Formula	Space group	Method	Bulk modulus [GPa]	experimental value
Ti₆CoSe₂	P6̄2m, No. 189	DFT (r2SCAN)	147	-
Sr₂CaPd₉	R3̄m, No. 166	DFT (r2SCAN)	107	-
ordered CrAs₀.₅P₀.₅	Pmmn, No. 59	DFT (r2SCAN)	106	-
SrPtSb	P6₃/mmc, No. 194	r²SCAN+rVV10	71	-
Ba₄TiNb₃O₁₂	Im3̄m, No. 229	r²SCAN+U	182	-
YCu₃Au₂	P6/mmm, No. 191	DFT (r2SCAN)	129	-
Sr₂TiGeO₆	Fm3̄m, No. 225	DFT (r2SCAN)	194	-
MgMnAu₄Al₂	R3̄m, No. 166	DFT (r2SCAN)	124	-
MgFeP	P4/nmm, No. 129	DFT (r2SCAN)	105	-
K₄IrO₄	C2/m, No. 12	DFT (r2SCAN)	34	-
BaCa₂Y₆O₁₂	P6̄, No. 174	DFT (r2SCAN)	127	-
BaCaGeO4	P21/m	DFT (r2SCAN)	64	-
NH₄Zn(HPO₄)(H₂PO₄)	P2₁/c, No. 14	r²SCAN+rVV10	31	-
Sc₂CuAl	P4/mmm, No. 123	DFT (r2SCAN)	88	-
Y₂InSe	R3̄m, No. 166	r²SCAN+rVV10	69	-
dimolybdenum nitride	Pmm2, No. 25	DFT (r2SCAN)	321	Mo2N (phase not stated): bulk modulus 301 GPa
C₂H₅Cl₃O	Pca2₁, No. 29	r²SCAN+rVV10	9	-
erbium oxysulphide	P3̄m1, No. 164	DFT (r2SCAN)	137	-
La₄Pd₃Pt	Pmm2, No. 25	DFT (r2SCAN)	75	-
V₃Cu₂	I4/mmm, No. 139	DFT (r2SCAN)	154	-
Sr₂Zn₃As₂O₂	I4/mmm, No. 139	DFT (r2SCAN)	75	-
Y₂AuSi₂	C2/m, No. 12	DFT (r2SCAN)	100	-
La₄Ga₂Si₅	P2/m, No. 10	DFT (r2SCAN)	74	-
ordered Hf₀.₂₅Zr₀.₇₅	P6₃/mmc, No. 194	DFT (r2SCAN)	99	-